Q: What does r²SCAN give for ordered In₀.₂Al₀.₄Ga₀.₄P₀.₆As₀.₄ (Cm)?
A: The E_form is -0.54 eV per atom.

Q: What does r2SCAN+SOC give for a neutral vacancy on the molybdenum sublattice (site 1 of 3) in WMo₅N₆ (R32) (calculated in a cell of 48 atoms)?
A: The N(E) within ~0.4 eV of E_F is 0.493 states/eV per atom.

Q: What does GGA-PBEsol give for a neutral vacancy on the aluminum sublattice in a sheet of copper aluminum ditelluride (CuAlTe₂) (calculated in a cell of 36 atoms) (remark: doubtful)?
A: The vacuum work function is 4.70 eV.

Task: estimate the r2SCAN+D3(BJ)-ATM result for neutral lanthanum on the rhodium site in LaRhSiN (P4/nmm) (calculated in a cell of 32 atoms).
Answer: N(E) within ~0.4 eV of E_F 0.329 states/eV per atom

Q: What does SevenNet-0+D3(BJ) (machine-learned potential) give for a silicon dopant on a bismuth site in tetradymite (Bi₂Te₂S) (R-3m) (1/14 substitution)?
A: The substitution energy is 0.94 eV.

Task: estimate the r²SCAN result for BaGe₇As₆P₆ (P-1).
Answer: energy of mixing ΔE_mix (reference states: BaGe₇P₁₂ and BaGe₇As₁₂, both in space group R-3) 14.36 meV per atom

Q: What does HISS give for a two-dimensional (2D) nanosheet of Te₂SeO₇?
A: The valence band maximum below the vacuum level is 9.56 eV.

Q: What does GGA-PBEsol give for a (0001)-oriented Pt₂NiCu₉ surface (P-3m1) (film thickness 6.3 Å) (remark: doubtful)?
A: The vacuum work function is 5.13 eV.

Task: estimate the GAM result for a (110)-oriented ZrV₄Ru₅ surface (P4/mmm) (film thickness 4.2 Å) (remark: doubtful).
Answer: N(E) within ~0.2 eV of E_F 1.197 states/eV per atom

Task: estimate the r²SCAN result for Sr₃As₂P (P-62m).
Answer: conduction-band effective mass 0.22 m₀

Task: estimate the r²SCAN result for Te substituting for S in InS (Pnnm) (1 in 16).
Answer: substitution energy 0.92 eV

Task: estimate the PBEsol+DMFT result for a sulfur dopant on a fluorine site in SrPdF₆ (R-3m) (1/24 substitution).
Answer: max. long-lived d moment (PM state) 0.789 Bohr magnetons and maximum instantaneous local moment of a d shell 1.221 Bohr magnetons

Task: estimate the GGA-PBEsol result for YIr₂GaSi (P4/nmm).
Answer: N(E) within ~0.2 eV of E_F 0.566 states/eV per atom, G_VRH 52.31 GPa, Hill-averaged Young's modulus 143.0 GPa, C11 228.8 GPa, C12 165.6 GPa and C13 146.0 GPa

Q: What does r²SCAN give for La2Pd6In (P-3m1)?
A: The lattice parameter a is 5.791 Å, the lattice parameter c is 6.224 Å, the calculated density is 9.474 g/cm^3, the mean nearest-neighbour distance is 2.728 Å and the shortest nearest-neighbor distance is 2.656 Å.

Task: estimate the GGA-PBEsol result for an arsenic dopant on an oxygen site in pyrite-type ruthenium dioxide (1/16 substitution).
Answer: substitution energy 4.46 eV

Task: estimate the PET-MAD-S 1.6 (machine-learned potential) result for Hg₆ZnCd₅Se₄Te₈ (Fmm2).
Answer: E_form -0.44 eV per atom

Task: estimate the WC result for Ta₂NbSbO₁₀ (Pm) (remark: doubtful: it includes the strain energy of another functional's geometry).
Answer: E_form -2.30 eV per atom

Q: What does r2SCAN+D3(BJ)+SOC give for a two-dimensional (2D) nanosheet of AcFBrI (R3m) (1 layer thick)?
A: The conduction-band effective mass is 0.61 m₀.

Task: estimate the r2SCAN+D4 result for a neutral vacancy on the aluminum sublattice in ordered K₀.₅Na₀.₅AlSi (P4mm) (pure-element reservoirs, 48-atom supercell).
Answer: defect formation enthalpy ΔH_f 1.94 eV

Task: estimate the r²SCAN result for a (11-20)-oriented Pb₂SnSSe₂ surface (P-3m1) (film thickness 8.5 Å).
Answer: calculated band gap 1.11 eV

Q: What does TASK give for the (110) surface of Ta3Ru (Fm-3m) (9.0 Å film)?
A: The N(E) within ~0.2 eV of E_F is 0.814 states/eV per atom.

Q: What does GGA-PBEsol give for a neutral vacancy on the copper sublattice in Ta₃Cu (Pm-3n) (32-atom simulation cell, Ta-rich chemical potentials)?
A: The defect formation enthalpy ΔH_f is 3.46 eV.

Task: estimate the MACE-MPA-0 (machine-learned potential) result for a neutral vacancy on the tin sublattice (site 2 of 2) in TaSn₄Se₁₀ (P-3m1) (pure-element reservoirs, 45-atom supercell) (remark: doubtful: it includes the strain energy of another functional's geometry).
Answer: defect formation enthalpy ΔH_f 1.98 eV

Q: What does MACE-MPA-0 (machine-learned potential) give for Sc substituting for Ta in TaNbMo2C2 (P3m1) (1 in 4)?
A: The substitution energy is 0.12 eV.

Q: What does r²SCAN give for SrCaAuP (Cm)?
A: The mean atomic volume is 29.5 Å3/atom.

Task: estimate the r²SCAN result for TaPtNiCu (I-4m2).
Answer: lattice parameter a 3.799 Å, lattice parameter c 7.573 Å, calculated density 15.14 g/cm^3, mean nearest-neighbour distance 2.682 Å and shortest nearest-neighbor distance 2.682 Å

Q: What does HSE give for BaCaGeS4 (P21/m)?
A: The lattice parameter a is 6.683 Å, the lattice parameter b is 6.771 Å and the lattice parameter c is 8.377 Å.

Q: What does DFT-LDA give for a (010)-oriented Sr₅SnSe₆ surface (C2/m) (film thickness 19.6 Å)?
A: The valence band maximum below the vacuum level is 3.43 eV.

Q: What does r²SCAN give for a tin dopant on an indium site in CrCo₂In (Fm-3m) (1/8 substitution)?
A: The N(E) within ~0.4 eV of E_F is 0.992 states/eV per atom, the spin polarization near the Fermi level is 20.27 %, the net μ_spin per cell is 28.85 Bohr magnetons and the maximum spin magnetic moment on a single atom is 2.301 Bohr magnetons.

Q: What does GGA-PBEsol give for Ag substituting for Cu (next to 2 Al, 8 Cu and 2 Ni) in NiCu6Al (P4/mmm) (1 in 24)?
A: The N(E) within ~0.4 eV of E_F is 0.381 states/eV per atom.

Task: estimate the HSE result for the (11-20) facet of rubidium hexafluorobromate (RbBrF₆) (R-3m) (film thickness 3.9 Å).
Answer: calculated band gap 5.19 eV

Task: estimate the GGA-PBEsol result for a neutral Al-on-Fe antisite in TaRuFeAl (F-43m) (32-atom cell, from the pure elements) (remark: doubtful).
Answer: defect formation enthalpy ΔH_f 1.34 eV